DFT results

Crystal & Symmetry & Case & Theory & Remark & Change in the fault energy per 1% of sites (estimated for a dilute random solution) [mJ/m²] \\
\hline
Cu & Fm3̄m, No. 225 & Re on Cu's site at the extrinsic stacking fault on (111) & r²SCAN & this method missed its lab check & 5.0 \\